DFT results

1. GeSc2Se2Te2 (I-4m2), (001) in-plane biaxial strain of -1.2%: DFT-LDA strain energy per atom 3.830 meV per atom, direction-averaged in-plane stress σ_ip (positive for tension) -2.150 GPa
2. PbGe3Si2N8 (Pm), under uniaxial strain of -2.4% in the [010] direction: PET-MAD-S 1.6 (machine-learned potential) strain energy per atom 8.527 meV per atom, uniaxial stress σ (positive in tension) -9.340 GPa
3. TaMoSe3Te, two-dimensional structure, biaxially strained in plane by -2%: PET-OMat-S (machine-learned potential) strain energy per atom 7.743 meV per atom, average in-plane stress (tensile positive) -1.833 N/m
4. ZrGe3O8 (C222), +1% (001) biaxial strain, out-of-plane dimension fixed: PET-OMat-S (machine-learned potential) strain energy per atom 2.488 meV per atom, direction-averaged in-plane stress σ_ip (positive for tension) 3.345 GPa
5. magnesium metagermanate (MgGeO3) (C2/m), (001) in-plane biaxial strain of -1%: MACE-MPA-0 (machine-learned potential) strain energy per atom 1.846 meV per atom, direction-averaged in-plane stress σ_ip (positive for tension) -2.659 GPa
6. erbium niobate (ErNbO4) (I-4m2), (001) in-plane biaxial strain of +2%: SevenNet-l3i5 (machine-learned potential) strain energy per atom 8.965 meV per atom, direction-averaged in-plane stress σ_ip (positive for tension) 4.791 GPa
7. orthorhombic ZnSiN2 (Pna21), +2.4% biaxial strain in the (010) plane, other dimensions held: MACE-MPA-0 (machine-learned potential) strain energy per atom 16.53 meV per atom, direction-averaged in-plane stress σ_ip (positive for tension) 9.926 GPa
8. Al3P2As (P-3m1), (0001) in-plane biaxial strain of +1%: MACE-MPA-0 (machine-learned potential) strain energy per atom 1.642 meV per atom, direction-averaged in-plane stress σ_ip (positive for tension) 1.548 GPa
9. HfNi2Sb (P63/mmc), +3% biaxial strain in the (11-20) plane: MACE-MPA-0 (machine-learned potential) strain energy per atom 16.61 meV per atom, direction-averaged in-plane stress σ_ip (positive for tension) 5.004 GPa
10. Sn3PbS2Se2, two-dimensional structure, biaxially strained in plane by -1.5%: SevenNet-l3i5 (machine-learned potential) strain energy per atom 3.006 meV per atom, average in-plane stress (tensile positive) -0.718 N/m
11. MgSeO4 (Cmcm), +1.5% biaxial strain in the (001) plane: GGA-PBE strain energy per atom 2.639 meV per atom, direction-averaged in-plane stress σ_ip (positive for tension) 2.394 GPa
12. LiLa4CuO8 (Cmmm), +0.8% uniaxial strain along [100]: PET-MAD-S 1.6 (machine-learned potential) strain energy per atom 0.424 meV per atom, uniaxial stress σ (positive in tension) 1.330 GPa